orthorhombic SmNiH4 (0 1 0) surface [#63], spin-paired calculation by r2SCAN → work function 3.28 eV
tetragonal TaNi2Pt [#139] by r2SCAN → density 15.43 g/cm³, energy above competing phases 53 meV/atom, cohesive energy 6.19 eV/atom, states at Fermi level 0.36 per eV per atom
La5Ge3N [P63/mcm], temperature: 300, bands: hse06 by Boltzmann transport at a constant relaxation time (r²SCAN's bands fitted to HSE06's, with spin-orbit coupling) → Seebeck coefficient without doping at 300 K -15 μV/K
tetragonal ZnIn2SnAs4 (2 1 1) surface [#82] by r²SCAN+rVV10 → surface energy 0.85 J/m²
tetragonal BaCaTl6 [#123] by r2SCAN → shear modulus 15 GPa, Young's modulus 40 GPa
orthorhombic Ba2Sc2O5 [#55] by r2SCAN → net moment 0.00 μB per atom
rhombohedral Au3Si4P4H [#160] by PBEsol → shear modulus 28 GPa, Young's modulus 74 GPa
rhombohedral Ba2SrTeO6 [#148] by HSE06 → net moment 0.00 μB per atom
orthorhombic BeB2C2 [#59] by r2SCAN → reflectance at 58.4 nm by TDDFT 29.8 %, reflectance at 30.4 nm by TDDFT 1.16 %, depth of absorption at 58.4 nm by TDDFT 7.4 nm, depth of absorption at 30.4 nm by TDDFT 45.2 nm
Ca2InPb [Fm-3m] by r2SCAN → energy of formation -0.60 eV per atom
orthorhombic AuGa [#62] by r²SCAN+rVV10 → net moment 0.00 μB per atom
monoclinic Fe2Pt2O7 [#15], double counting: following, bands: pbesol, kelvin: 600, wavelength: 633 by PBEsol+DMFT at 600 K with no U on the anions, paramagnetic, at long wavelengths → long-wave refractive index by DMFT 3.54
cubic Nb12CdSb3 [#202] by r2SCAN → density 8.95 g/cm³, energy above competing phases 61 meV/atom, cohesive energy 5.58 eV/atom, states at Fermi level 1.29 per eV per atom
rhombohedral TmCuZnS3 [#160] by HSE06 (remark: 4f levels left out) → computed least direct gap 3.04 eV, computed band gap with spin-orbit coupling 2.20 eV
RuCu7H6 [Fm-3m] by r2SCAN → net moment 0.00 μB per atom
Pb3Bi2Te6 [R-3m] by HSE06 → computed least direct gap 1.00 eV